DFT results

Compound	Symmetry	Theory	Formation energy [eV/atom]
Ce5AsS4	I4/mmm	r2SCAN	-2.23
Zr4InBiN2	P-6m2	r2SCAN	-1.11
RaAg6Cl8	R-3	r2SCAN+rVV10	-1.09
Nb2AuC	R3m	r2SCAN	-0.44